Crystal	System	Theory	Remark	Result
OH-terminated amorphous HfO₂ (6.7 OH nm⁻²)	tetrakis(dimethylamido)hafnium adsorbed on a full inhibitor layer of 1-hexyne (bound by BuCCH + OH* → C6H9* + H2O; 5.0 per nm²), in-plane cell area 1.19 nm², pressure of the gas 10 Pa	transition-state theory on optB88-vdW//r²SCAN+rVV10	not checked against measurements; one patch of a glass that a learned potential made; with estimated vibrations	log10(equilibrium coverage) of the molecularly adsorbed species at 250 °C, as a fraction of sites and with reactions neglected -5.8
dried non-crystalline SiO₂ featuring exposed, strained Si sites and free OH groups at an areal density of 1.4 nm⁻²	tricarbonyl(trimethylenemethane)ruthenium adsorbed on a full inhibitor layer of (dimethylamino)trimethylsilane (bound by SiMe3(NMe2) → SiC3H9* + C2H6N*; 0.7 per nm²), in-plane cell area 1.45 nm², pressure of the gas 10 Pa	transition-state theory on rev-vdW-DF2//r²SCAN+rVV10	not checked against measurements; one patch of a glass that a learned potential made; the slab has a lower form; with estimated vibrations	log10(equilibrium coverage) of the molecularly adsorbed species at 250 °C, as a fraction of sites and with reactions neglected -8.8
OH-terminated hexagonal La₂O₃(0001) at a coverage of 10.0 OH nm⁻²	reaction O-H* + Hf(NMe2)4 → O-Hf(NMe2)3* + HNMe2 (Hf(NMe2)4 = tetrakis(dimethylamido)hafnium) at a full inhibitor layer of butanethiol (bound by BuSH + OH* → C4H9S* + H2O; 5.8 per nm²), less one molecule per cell,, in-plane cell area 1.20 nm², pressure of the gas 10 Pa	transition-state theory on rev-vdW-DF2//r²SCAN+rVV10	not checked against measurements; from a constrained structure, not a true saddle; the slab has a lower form; the surface has many forms, and lower ones may exist; with estimated vibrations	base-10 logarithm of the unimolecular rate constant from the adsorbed state in s⁻¹ at 250 °C -44.1
bare W(110) slab	reaction [C6H6N]* + MoCp2H2 → H* + [C6H6N]MoH(C5H5)2* (MoCp2H2 = bis(cyclopentadienyl)dihydridomolybdenum) at a full inhibitor layer of aniline (bound by aniline → C6H6N* + ½ H2; 2.7 per nm²), surface cell area 1.48 nm²	optB88-vdW//r²SCAN+rVV10	not checked against measurements; from a constrained structure, not a true saddle; the true top may be higher	transition-state energy relative to the separated reactants 0.73 eV; transition-state energy relative to the adsorbed state 1.73 eV
bare Cu(111) slab	reaction HfCp2Me2 → HfC11H13* + CH3* (HfCp2Me2 = bis(cyclopentadienyl)dimethylhafnium) at a full inhibitor layer of pyridine (bound by pyridine → C5H4N* + ½ H2; 4.7 per nm²), in-plane cell area 1.48 nm², pressure of the gas 10 Pa	transition-state theory on optB88-vdW//r²SCAN+rVV10	not checked against measurements; a structure isn't fully relaxed; a surface atom is drawn up, over an unknown barrier; from a constrained structure, not a true saddle; the final products' energy is unknown; the inhibitors move aside, over an unknown barrier; with estimated vibrations	log10 of the site-normalized net reaction rate in s⁻¹ at 150 °C, with competing channels neglected -50.6; log10 of the site-normalized net reaction rate in s⁻¹ at 250 °C, with competing channels neglected -41.3; log10 of the site-normalized net reaction rate in s⁻¹ at 350 °C, with competing channels neglected -35.0
bare Rh(111) slab	reaction [C4H9S]* + Ru(EtCp)2 → EtCp* + [C4H9S]Ru(EtCp) (Ru(EtCp)2 = bis(ethylcyclopentadienyl)ruthenium) at a full inhibitor layer of butanethiol (bound by BuSH → C4H9S* + ½ H2; 7.0 per nm²), less one molecule per cell,, surface cell area 0.99 nm²	rev-vdW-DF2//r²SCAN+rVV10	not checked against measurements; an inhibitor lifts off the surface, over an unknown barrier; from a constrained structure, not a true saddle; its electronic state is in doubt; r2SCAN+rVV10's magnetism here may be an artefact; the reference layer relaxed to a lower form	transition-state energy relative to the separated reactants 6.63 eV; transition-state energy relative to the adsorbed state 7.26 eV
TiN(100) (clean surface)	reaction RuCpEt(CO)2 → Ru(C5H5)(CO)2* + Et* (RuCpEt(CO)2 = dicarbonyl(cyclopentadienyl)(ethyl)ruthenium) at a full inhibitor layer of bis(dimethylamino)dimethylsilane (bound by SiMe2(NMe2)2 → SiC4H12N* + C2H6N*; 1.1 per nm²), surface cell area 1.78 nm²	rev-vdW-DF2//r²SCAN+rVV10	not checked against measurements; its electronic state is in doubt; other bonds change too; the inhibitors move aside, over an unknown barrier	transition-state energy relative to the separated reactants 0.91 eV; transition-state energy relative to the adsorbed state 1.57 eV; ΔE_TS = E_TS(with inhibitor) − E_TS(without inhibitor), best site on each surface 0.96 eV; reaction energy before product desorption, relative to the separated reactants -0.12 eV
Si₀.₅Ge₀.₅(100) with Si–Ge dimers each carrying OH on the Si and H on the Ge, the OH alternating sides along the row	reaction MoO2Cl2 → MoO2Cl* + Cl* (opening one of the surface's Si-Ge bonds), surface cell area 1.22 nm²	r²SCAN+rVV10	this method missed its lab check on barriers; a lower, reacted state exists; one random arrangement of the alloy; other bonds change too	transition-state energy relative to the adsorbed state 0.80 eV
(0001) facet of wurtzite-type ZnO bearing 5.6 bridging hydroxyl (OH) groups per square nanometer	reaction [C6H6N]* + MoCl5 → Cl* + [C6H6N]MoCl4 at a full inhibitor layer of aniline (bound by aniline + OH* → C6H6N* + H2O; 4.9 per nm²), less one molecule per cell,, in-plane cell area 1.44 nm², pressure of the gas 10 Pa	transition-state theory on r²SCAN+rVV10	not checked against measurements; from a constrained structure, not a true saddle; in the adsorbed product the ligand only bridges to the surface; its electronic state is in doubt; other bonds change too; the adsorbed precursor is ionized, so this holds only at about one per cell; the polar slab has an unscreened field; the reference layer relaxed to a lower form; with estimated vibrations	log10 of the site-normalized net reaction rate in s⁻¹ at 250 °C, with competing channels neglected -3.8; log10 of the site-normalized net reaction rate in s⁻¹ at 400 °C, with competing channels neglected -3.1; log10 of the site-normalized net reaction rate in s⁻¹ at 550 °C, with competing channels neglected -2.6
Ge(100)-(2×1):H with one H per dimer atom	reaction Ge-H* + Si2H6 → Ge-SiH3* + SiH4, surface cell area 1.28 nm²	r²SCAN+rVV10	other bonds change too	d_Si-Ge (new bond, product state) 2.37 Å
amorphous Al₂O₃ with 7.2 OH per nm² after the reaction O-H* + CoCp2 → O-Co(C₅H₅)* + CpH	reaction Co(C5H5)* + H2 → CoH(C5H5)* + H* (with that H on an atom that held the fragment), in-plane cell area 1.11 nm², pressure of the gas 10 Pa	transition-state theory on ωB97M-V//r²SCAN+rVV10	not checked against measurements; includes a rearrangement of the surface; its electronic state is in doubt; one patch of a glass that a learned potential made; the precursor's own reaction is doubtful; the product can fall back, so it assumes a further step that takes 1 s; the product is barely a minimum; the reference surface isn't in its lowest form; the slab has a lower form; with estimated vibrations	log10 of the site-normalized net reaction rate in s⁻¹ at 150 °C, with competing channels neglected -17.1; log10 of the site-normalized net reaction rate in s⁻¹ at 250 °C, with competing channels neglected -16.1; log10 of the site-normalized net reaction rate in s⁻¹ at 350 °C, with competing channels neglected -15.5; log10 of the site-normalized net reaction rate in s⁻¹ at 450 °C, with competing channels neglected -15.1
bare Co(0001) slab	reaction CoCp(CO)2 → Co(C5H5)(CO)* + CO* (CoCp(CO)2 = dicarbonyl(cyclopentadienyl)cobalt) at a full inhibitor layer of aniline (bound by aniline → C6H6N* + ½ H2; 2.0 per nm²), surface cell area 1.47 nm²	r²SCAN+rVV10	not checked against measurements; the inhibitors move aside, over an unknown barrier; the top may be a constrained point on the way into the layer	transition-state energy relative to the separated reactants -0.47 eV; ΔE_TS = E_TS(with inhibitor) − E_TS(without inhibitor), best site on each surface 2.06 eV
amorphous MoO₃ with 4.1 OH/nm² (model of the native oxide on Mo)	reaction C4H10O3P* + H2O → BuPO3H2 + OH* at a full inhibitor layer of butylphosphonic acid (bound by BuPO3H2 + OH* → PC4H10O3* + H2O; 3.4 per nm²), in-plane cell area 1.46 nm², pressure of the gas 10 Pa	transition-state theory on optB88-vdW//r²SCAN+rVV10	r2SCAN+rVV10 missed its lab check on layers' densities and losses; from a constrained structure, not a true saddle; one patch of a glass that a learned potential made; with estimated vibrations	log10 of the site-normalized net reaction rate in s⁻¹ at 150 °C, with competing channels neglected -8.0; log10 of the site-normalized net reaction rate in s⁻¹ at 250 °C, with competing channels neglected -5.8; log10 of the site-normalized net reaction rate in s⁻¹ at 350 °C, with competing channels neglected -4.4; log10 of the site-normalized net reaction rate in s⁻¹ at 450 °C, with competing channels neglected -3.3
bare Ru(0001) slab	tetrakis(dimethylamido)hafnium adsorbed on a full inhibitor layer of 1-hexene (bound by BuCHCH2 → C6H11* + ½ H2; 4.4 per nm²), less one molecule per cell,, surface cell area 1.57 nm²	transition-state theory on optB88-vdW//r²SCAN+rVV10	not checked against measurements; with estimated vibrations	Arrhenius E_a for molecular desorption at 250 °C 1.24 eV; base-10 logarithm of the rate constant for desorption of the intact molecule in s⁻¹ at 150 °C 4.3; base-10 logarithm of the rate constant for desorption of the intact molecule in s⁻¹ at 250 °C 7.1; base-10 logarithm of the rate constant for desorption of the intact molecule in s⁻¹ at 350 °C 9.0
bare Pt(111) slab	reaction Hf(NMe2)4 → Hf(NMe2)3* + NMe2* (Hf(NMe2)4 = tetrakis(dimethylamido)hafnium) at a full inhibitor layer of butanal (bound by butanal → C4H7O* + ½ H2; 5.4 per nm²), in-plane cell area 1.67 nm², pressure of the gas 10 Pa	transition-state theory on optB88-vdW//r²SCAN+rVV10	not checked against measurements; from a constrained structure, not a true saddle; the final products' energy is unknown; the reference layer relaxed to a lower form; with estimated vibrations	log10 of the site-normalized net reaction rate in s⁻¹ at 150 °C, with competing channels neglected -47.3; log10 of the site-normalized net reaction rate in s⁻¹ at 250 °C, with competing channels neglected -39.7; log10 of the site-normalized net reaction rate in s⁻¹ at 350 °C, with competing channels neglected -34.5
a-Si₃N₄ slab terminated by NH₂ (4.3 nm⁻²) and NH (4.3 nm⁻²)	reaction [C6H5O]* + MoCl5 → Cl* + [C6H5O]MoCl4 at a full inhibitor layer of phenol (bound by phenol → C6H5O* + H*; 1.7 per nm²), surface cell area 1.16 nm²	optB88-vdW//r²SCAN+rVV10	not checked against measurements; its edge-sharing tetrahedra may be unusually reactive; one patch of a glass that a learned potential made; the slab has a lower form	reaction energy before product desorption, relative to the separated reactants -1.16 eV; reaction energy to the fully separated products, referenced to the separated reactants 0.21 eV